Calculated properties

When the transition state of the gas-phase silylation Sc(Me-amd)Cp2 + SiH4 → Sc(SiH3)Cp2 + HMe-amd (singlet path; HMe-amd: N,N'-dimethylacetamidine, Me-amd: N,N'-dimethylacetamidinate) is calculated with ωB97X-D3(BJ), the H···N separation in the nascent bond is 1.37 Å and the Mayer bond order (MBO) of the H–N bond being formed is 0.24.
We ran r²SCAN+rVV10//rev-vdW-DF2 on the reaction SiH3Cl* → SiH3* + Cl* on Co/Si-terminated CoSi(100) precovered with 1.9 (EtCp) per nm² (1.56 nm² surface supercell) (remark: the same calculation in rev-vdW-DF2 missed its lab check on clean surfaces' barriers; the slab's lower magnetic state isn't used; the clean surface's value is doubtful; the clean surface's cell may differ in width) and found that its transition-state destabilization relative to the clean surface, both energies referenced to the gas (positive = less stable) is -0.09 eV.
When a C atom (in C2H6N; bonded to 3 H and N; C-N 1.45 Å) of the adsorbed product of the step Hf(NMe2)3* → Hf(NMe2)2* + NMe2* (earlier: Hf(NMe2)4 dissociates at its bond to NMe2) on bare (100) face of TiN (adsorbed at a surface density of 0.86 × 10¹⁴ per cm²) is calculated with r²SCAN ΔSCF on r²SCAN+rVV10 geometries (remark: its lab check passed, but had no case like this; the program warned about the relaxation's electronic state; the product may have lower forms; the hole is probably overscreened in this small cell), the C 1s BE (vs. EF, one-point calibration to experiment) is 285.33 eV.
We ran harmonic transition-state theory on optB88-vdW//rev-vdW-DF2 on the elementary step CH3CH2C* + * → CH3CHC* + H* on Ir(100) (remark: the same calculation in rev-vdW-DF2 missed its lab check on barriers) and found that its log10 of the forward rate constant in s⁻¹ at 200 °C is 6.1, its log10 of the forward rate constant in s⁻¹ at 300 °C is 7.3, its log10 of the forward rate constant in s⁻¹ at 400 °C is 8.1 and its log10 of the reverse rate constant in s⁻¹ at 300 °C, per site at unit coverages is 6.7.
When the intermediate in the aqueous oxidation of the Si-H bond of Si(OSiH3)2(SiH3)-H (a cluster model of silicon's native oxide) by H2SO5 (3 further explicit waters, etchant at 1 mol/L, its parts already together, multistep oxidation; at this point: adduct) is calculated with B3LYP-D4/C-PCM (remark: a structure keeps a stray imaginary mode), the d(Si–H) for the bond to the leaving group is 1.470 Å.
When the aqueous cleavage of the Ge-Ge bond of Ge(OGeH3)(GeH3)2-GeH3 (a cluster model of germanium under its native oxide) by water (in neat water with 3 additional explicit waters, associative route) is calculated with r²SCAN-D4/SMD//B3LYP-D4 (remark: this method missed its lab check), the ΔG of the reactant complex vs. separated reactants (25 °C) is 9.6 kJ/mol, the G_rel of the 1st intermediate (adduct, T = 25 °C, referenced to separated reactants) is 117.7 kJ/mol, the relative Gibbs energy of TS2 (Ge-Ge cleavage, 25 °C, separated reactants = 0) is 133.3 kJ/mol, the Gibbs free energy of the second intermediate (bond cleaved, new group on the central atom) relative to the separated reactants at 25 °C is 124.3 kJ/mol and the Gibbs free energy change from the separated reactants to the product complex at 25 °C is 19.0 kJ/mol.
We ran LAK on r²SCAN geometries on 3C-SiC (F-43m) with Mg on 3.12% of the C sites (1.5×10²¹ cm⁻³) (periodic array of neutral dopants, at the undoped r2SCAN lattice, site symmetry 3m, no spin-orbit coupling) (remark: not checked against measurements; another form is close in energy, and other methods may prefer it) and found that its doping-induced valence band edge shift (aligned at the host cores) is -0.172 eV, its unfolded spectral weight of the valence band maximum is 78 %, its atom-projected weight of Mg at the valence band edge EV is 0.3 %, its change in CBM energy due to doping, with the host atom cores as reference is -0.021 eV, its unfolded weight at the conduction band edge Ec is 86 % and its Mg contribution to the conduction band minimum is 3.1 %.
When free-standing GaS monolayer with Si at the S site is calculated with rev-vdW-DF2, the equilibrium charge state at midgap is 0.00 e.
When Ni on Y's site in rhombohedral YOF [R-3m] is calculated with HSE06 (remark: a further charge may be stable; this method missed its lab check), the lowest stable charge state q is -2 e.
When an O atom (bonded to 1 In and 3 Zn; 3.78 Å from the defect) at interstitial H (charge +1; as a hydroxyl; nearest metals In at 2.6 Å, Ga at 2.7 Å, In at 2.7 Å, In at 3.3 Å and In at 3.4 Å) in In-Ga-Zn oxide (amorphous, 10:1:1 metal atomic ratio) is calculated with r2SCAN (remark: such values missed their lab check; a learned potential made the glass; includes a lasting rearrangement of the glass), the ¹⁷O quadrupole coupling constant (C_Q) is -1.78 MHz and the EFG asymmetry parameter η is 0.57.
We ran PBEsol on r²SCAN geometries on migration of the Cu interstitial in hexagonal tantalum(III) nitride [P-62m] (remark: not checked against measurements; may not be converged with the cell's size) and found that its formation energy of the highest transition state for Cu migration, referenced to bulk Cu is 9.00 eV.
When the band of the Ge-H stretch of GeH bonded to three Si (one mode per cell) at the reacting site before the step H* + H* → H2(g) (at an adatom and the nearest rest atom (Si-H and Ge-H)) on otherwise clean Si(111)-2×2 with adatoms (1.5 nm² supercell) is calculated with PBEsol, the average bond length for the stretching mode is 1.547 Å.
When a RuAl(110)/Pca2_1-Hf0.5Zr0.5O2(001)/RuAl(110) heterostructure under short-circuit boundary conditions (8 cation planes thick, ordered alloy, CsCl-type RuAl strained to fit the film, abrupt single-domain model, polarization counted from cubic fluorite, with 1/2 O removed for each outermost cation at its top interface, polarized toward the top interface) is calculated with r²SCAN+rVV10 (remark: not checked against measurements), the out-of-plane E-field in the film (negative if depolarizing) is -0.2 MV/cm.
When a surface O atom (bonded to H and Zr; 0.4 Å above the adsorbate-free surface's top heavy atom) beside intact adsorbed SiMe3(OMe) on hydroxylated (-111) surface of monoclinic ZrO2 with 4.5 bridging OH groups per nm² (adsorbed at a surface density of 0.75 × 10¹⁴ per cm²) is calculated with HSE06 ΔSCF on r²SCAN+rVV10 geometries (remark: its lab check passed, but had no case like this; a bond of the surface opens), the O 1s BE (vs. E_vac of the adsorbate-free surface, one-point calibration to experiment) is 535.29 eV and the O 1s core-level shift with respect to the substrate line is 0.65 eV.
We ran LAK on r²SCAN geometries on F-doped anatase TiO2 (I41/amd) with 3.12% of the O sites substituted (1.8×10²¹ cm⁻³) (periodic charge-neutral doping, pristine r2SCAN lattice constants, SOC not included) (remark: not checked against measurements) and found that its Fermi level position above the CBM is 0.426 eV.
When gaseous BaI2 (name: barium diiodide) is calculated with G0W0@ωB97X-D3(BJ)//ωB97X-D3(BJ), the binding energy of occupied level 1, counted from the highest, with levels of like energy grouped is 9.0 eV.
When an ordered monolayer of the carboxylic acid C9H18O2 (R-COOH → RCOO* + ½ H2, R = octyl) on clean (110) facet of RuAl (Γ = 3.99 molecules nm⁻², 1/cell) is calculated with optB88-vdW on rev-vdW-DF2 geometries (remark: not checked against measurements; r2SCAN+rVV10's magnetism here may be an artefact; noisy by about 0.05 eV), the work function of the bare surface is 4.91 eV.
We ran LAK on r²SCAN geometries on an O atom (bonded to 2 Ga and 1 Zn; 2.53 Å from the defect) at an O vacancy holding two H (charge 0; as two H on metals; the missing O was bonded to 3 Ga; nearest metals Ga at 1.8 Å, Ga at 2.1 Å, Ga at 2.2 Å, Ga at 3.1 Å and Zn at 3.4 Å) in amorphous gallium-zinc oxide (5:1 Ga:Zn) (remark: such values missed their lab check; a learned potential made the glass) and found that its ¹⁷O quadrupole coupling constant (C_Q) is 4.95 MHz.
When the reaction Ni(CO)4* → Ni(CO)4(g) at the added Ni atom (originally bonded to 3 Ni) on Ni(111) with an adatom (1.30 nm² cell) is calculated with r²SCAN+rVV10 (remark: not checked against measurements; a state may be metastable), the desorption energy of the volatile etch product is 3.02 eV.
We ran r²SCAN on HSE06 geometries on Sc_Hf-Al_Hf in monoclinic hafnium dioxide (charge -1, spin 1/2, about C1 symmetry, nucleus: Hf with 7 O at 2.03 to 2.29 Å, 2.12 Å from the atom with the most spin) (remark: this charge is never the stable one) and found that its spin density integrated over the atom's Voronoi cell is -0.015 electrons.
When trigonal stannic sulfide [P-3m1] (1T, tensile strain along [0001] with all other stresses allowed to relax) is calculated with r²SCAN+rVV10, the lowest phonon frequency at 8.8% tensile strain (small-supercell wavevectors, translational modes excluded, negative if imaginary) is 0.41 THz.
When the point defect N_i in rhombohedral barium titanium oxide is calculated with DD-RSH-CAM (remark: a lower state may be missing; a charge may not be stable; this method missed its lab check), the (1+/2+) CTL above the VBM is 2.65 eV, the (1+/2+) CTL below the CBM is 2.54 eV, the (0/1+) CTL above the VBM is 2.66 eV and the (0/1+) CTL below the CBM is 2.54 eV.
We ran rev-vdW-DF2 on a single Hf adatom on one-layer MoSe2 (remark: the same calculation in r2SCAN+rVV10 missed its lab check on barriers; the adatom is metastable, as it's lower once it enters or rearranges the surface; assumes that the spin changes freely along the path; functionals disagree on its spin) and found that its hopping diffusion barrier E_hop along the lowest-barrier direction is 0.525 eV.
We ran PBEsol on the band of the O-H stretch of hydrogen-bonded OH bonded to Si (one mode per cell) at the reacting site before the step O-HfCl(OH)2* + H2O → O-Hf(OH)3* + HCl (earlier: HfCl4 binds at O-H and loses Cl as HCl, then H2O replaces the grafted group's Cl with OH, releasing HCl (twice)) on low-cristobalite SiO2(101) (single-silanol coverage: 4.9 nm⁻²) (1.6 nm² supercell) (remark: not checked against measurements) and found that its surface-normal component of the infrared intensity per cell is 230 km/mol.
We ran HISS on N_O near the a-HfO2/a-InGa3Zn2O8 interface (z = 2.3 Å into amorphous InGa3Zn2O8, with z = 0 at interface 1) (remark: one site in one model; a metastable level in HSE06; includes a wider rearrangement of the stack; the same calculation in HSE06 missed its lab check) and found that its trap energy ET − EV for the +2/+1 transition, with respect to the a-InGa3Zn2O8 valence band is 2.67 eV.
We ran RPBE//rev-vdW-DF2 on bond cleavage in SiH3N(CH3)2* giving SiH2N(CH3)2* + H* on Si-terminated C54-TiSi2(111) after preadsorption of 8.8 Br atoms nm⁻² (1.36 nm² surface supercell) (remark: the surface itself rearranges; an adsorbed state may be short-lived; it may split as it lands; the layer has a lower arrangement that the search missed; the search may have missed a lower arrangement of the layer; may include a further rebuilding of the surface; the layer is metastable; the reactant is unbound in this method, so this means little) and found that its Ea from the adsorbed reactant is 1.79 eV.
We ran r²SCAN on r²SCAN+rVV10 geometries on an O atom (in ClMoO2; bonded to Mo) of the adsorbed product of the step MoO2Cl2 → MoO2Cl* + Cl* on bare Ag(111) surface (adsorbed at a surface density of 0.87 × 10¹⁴ per cm²) (remark: the product may have lower forms) and found that its ground-state q_Bader(O) is -0.84 e, its Bader charge on core-ionised O, counting the hole's positive charge is -0.62 e and its Bader electron gain ΔN of the adsorbate in response to core ionization (overestimates the transferred charge) is 0.90.
We ran r2SCAN on a-Sn-Zn-O (Sn:Zn = 2:1) containing an H_i defect (q = -1, d(H–Zn) = 1.75 Å, d(H–Sn) = 1.85 Å, d_min(H···O) = 2.45 Å) (remark: a learned potential made the glass; this method's wavenumbers just missed their lab check) and found that its ω_max of H (harmonic) is 1628 1/cm and its QTAIM charge of H is -0.44 e.
When the gas-phase ligand exchange Ru(Me-amd)2(CO)2 + AlCl3 → Ru(Me-amd)Cl(CO)2 + Al(Me-amd)Cl2 (Me-amd: N,N'-dimethylacetamidinate) is calculated with ωB97M-V//ωB97X-D3(BJ) (remark: not checked against measurements), the 298 K enthalpy of the transition structure for elementary step 1 of 2 on the singlet PES relative to infinitely separated reactants is -149.0 kJ/mol.
When the etch step (*NH)(*O)Si(OH)2 + H2O(g) → (*O)Si(OH)3 + *NH2 (H2O breaking the Si-N back bond; once the site has reacted with 1 H2O) on amorphous Si2N2O with surface concentrations [NH2] = 1.7 nm⁻², [OH] = 3.4 nm⁻² and [NH] = 3.4 nm⁻² (Si site with initial Si-O bond lengths of 1.62, 1.63 and 1.66 Å and Si-N of 1.71 Å, cleavage of the 1.71 Å bond, 1.18 nm² surface cell) is calculated with rev-vdW-DF2//r²SCAN+rVV10 (remark: not checked against measurements; its edge-sharing tetrahedra may be unusually reactive; one patch of a glass that a learned potential made; one site of one small amorphous model; the surface is metastable, as it has a lower form), the energy change on forming the product from the separated reactants is 0.86 eV.
We ran r2SCAN on diffusion of the Si vacancy along the coincidence interface of Si-terminated CoSi2(111) with Ru(0001) (near-coincidence match 7:13, rotated through 5.2°, Ru layer strained in plane by 2% and 2%) (remark: this method missed its lab check; an idealized interface) and found that its migration barrier in the easiest direction minus the bulk's, plus the segregation energy is -0.89 eV.
When an O atom (neighbours Ga at 1.85 Å (which has 4 O), Zn at 1.93 Å (4 O), Zn at 1.96 Å (4 O); 3.1 Å from the defect) at an O vacancy (charge 0; the missing O was bonded to 4 Zn; nearest metals Zn at 1.6 Å, Zn at 1.7 Å, Zn at 1.9 Å, Zn at 2.4 Å and Zn at 3.1 Å) in amorphous Ga-Zn oxide (Ga:Zn = 1:5) is calculated with HSE06 on r²SCAN geometries (remark: such values missed their lab check; a learned potential made the glass), the ¹⁷O quadrupole coupling constant (C_Q) is 5.26 MHz and the EFG asymmetry parameter η is 0.10.